Simulation summary

| Compound | Case | Method | Remark | Quadrupole coupling C_Q of ¹⁷O [MHz] |
|---|---|---|---|---|
| a-InGaZnO4 obtained at a quenching rate of 3 K ps⁻¹ | O atom (bonded to 3 In and 1 Ga; 3.34 Å from the defect) at interstitial H (charge +1; as a hydroxyl; nearest metals Zn at 2.4 Å, Zn at 2.5 Å, In at 2.6 Å, In at 2.8 Å and Ga at 3.3 Å) | HSE06 on r²SCAN geometries | such values missed their lab check; a learned potential made the glass | 3.02 |